r2SCAN meta-GGA run on cubic disodium molybdate finished: electron effective mass m* = 4.83 m0
DFT-LDA run on monoclinic MgHgSe2 (space group Pm), +0.5% biaxial strain in the (001) plane finished: electron effective mass m* = 0.07 m0